Simulation summary

Compound; Symmetry; Case; Theory; Remark; Defect formation energy [eV]
HfZrTiGeO8; #82; neutral vacant O site (next to 1 Ge), vs. pure elements, 24 atoms/cell; r2SCAN; doubtful: it includes the strain energy of another functional's geometry; 4.27
low cristobalite (silicon dioxide); -; neutral vacant O site, 24-site supercell, μ_O at the O-rich limit; PBE; doubtful: it includes the strain energy of another functional's geometry; 5.11
skutterudite cobalt triarsenide; #204; neutral vacant As site, 32-site supercell, μ_Co at the Co-rich limit; MACE-MPA-0+D3(BJ) (machine-learned potential); -; 2.34
ordered Ge0.25Si0.75O2; #65; neutral vacant Si site (site 2 of 2), vs. pure elements, 24 atoms/cell; LDA; doubtful: it includes the strain energy of another functional's geometry; 14.82
Ga4Al2P5N; #5; neutral vacant Ga site (next to 4 P), vs. pure elements, 36 atoms/cell; PBEsol; -; 4.00
Sc2InAlO6; R3; neutral H interstitial, 40-atom cell, from the pure elements; r2SCAN+rVV10; doubtful: it includes the strain energy of another functional's geometry; 2.64
In3AsSb2; #8; neutral antisite As on the Sb sublattice, 30-atom supercell at +2.25% equibiaxial strain parallel to (001), pure elements as reservoirs; r2SCAN; -; -0.17
ordered Pt2Ge0.5Si0.5; #12; neutral vacant Ge site, vs. pure elements, 24 atoms/cell; PBE; doubtful: it includes the strain energy of another functional's geometry; 1.31
ordered InP0.5As0.5; #122; neutral antisite P on the As sublattice, vs. pure elements, 32 atoms/cell; PBE; doubtful: it includes the strain energy of another functional's geometry; -0.06
calcium aluminum silicide CaAl2Si2; #164; neutral vacant Si site, 30-atom supercell at +1% equibiaxial strain parallel to (0001), pure elements as reservoirs; PET-OMAD-S (machine-learned potential); -; 1.67
BiSb3SeTe5; #8; neutral vacant Sb site (site 2 of 3), vs. pure elements, 30 atoms/cell; MACE-MPA-0+D3(BJ) (machine-learned potential); -; 1.33
OsAl2; I4/mmm; neutral O interstitial, under -1.6% of biaxial strain in the (001) plane, 27-atom cell, Os-rich; MACE-MPA-0+D3(BJ) (machine-learned potential); -; -0.44
Bi2Te3 (bismuth(III) telluride); -; neutral vacant Te site (6-fold site) in a sheet, 35-site supercell, μ_Bi at the Bi-rich limit; PBE; doubtful: it includes the strain energy of another functional's geometry; 1.47
intermetallic AgAl; #6; neutral vacant Ag site (site 4 of 4), 32-site supercell, μ_Ag at the Ag-rich limit; PBEsol; -; 0.63
ordered In0.5Al0.5N; #160; neutral vacant N site (next to 3 Al and 1 In), vs. pure elements, 28 atoms/cell; PBE+D4; doubtful: it includes the strain energy of another functional's geometry; 3.78
SnS2 (tin(IV) sulfide); #122; neutral vacant S site, 30-site supercell, μ_Sn at the Sn-rich limit; AM05; doubtful: it includes the strain energy of another functional's geometry; 0.61
Mo6GaAl; Pm-3; neutral Al-on-Ga antisite, 32-atom cell, from the pure elements; PBEsol; -; -0.20
ordered GaAl0.5In0.5O3; #146; neutral vacant Al site, vs. pure elements, 40 atoms/cell; PBEsol; -; 12.67
ordered CuGaS1.5Se0.5; #5; neutral vacant Cu site, vs. pure elements, 32 atoms/cell; PBEsol; -; 0.73
scandium copper selenide ScCu3Se3; #148; neutral native Se interstitial, vs. pure elements, 28 atoms/cell; PET-MAD-S 1.6+D3(BJ) (machine-learned potential); -; 1.97
Fe (iron); #225; neutral native Fe interstitial, vs. pure elements, 27 atoms/cell; MEAM (force field); -; 5.52
Al4N3P; #215; neutral H at an interstitial site, vs. pure elements, 64 atoms/cell; r2SCAN+D4; -; 0.09
SnGeSiN4; #11; neutral vacant Ge site, vs. pure elements, 28 atoms/cell; vdW-DF; doubtful: it includes the strain energy of another functional's geometry; 7.34
K2Sb2ZrS6; #147; neutral native Sb interstitial, vs. pure elements, 33 atoms/cell; PBEsol; doubtful; 2.16
Ga2Al3Sb5; R3m; neutral O interstitial, 30-atom cell, from the pure elements; PBE; doubtful; -2.45
3R-silver aluminum oxide; -; neutral vacant O site, vs. pure elements, 28 atoms/cell; PBE; -; 4.40
ordered Hf0.5Zr0.5S1.5Se0.5; #156; neutral native Se interstitial, vs. pure elements, 24 atoms/cell; PET-OMat-S+D3(BJ) (machine-learned potential); -; 1.79
ordered AlP0.5Sb0.5; #160; neutral vacant Al site (next to 1 P and 3 Sb), vs. pure elements, 28 atoms/cell; vdW-DF-cx; doubtful: it includes the strain energy of another functional's geometry; 1.91
nickel thallium sulfide Ni2TlS2; #139; neutral antisite Tl on the Ni sublattice, vs. pure elements, 25 atoms/cell; PBEsol; -; 2.29
magnesium zinc sulfide Mg5ZnS6; #65; neutral vacant Mg site (site 3 of 3), vs. pure elements, 24 atoms/cell; rSCAN; doubtful: it includes the strain energy of another functional's geometry; 5.66
ordered InP0.4As0.2Sb0.4; #8; neutral vacant Sb site (site 1 of 2), vs. pure elements, 30 atoms/cell; PBEsol; doubtful; 1.50
Si4C3Ge; #38; neutral vacant Ge site, vs. pure elements, 32 atoms/cell; PBEsol; doubtful: it includes the strain energy of another functional's geometry; -0.90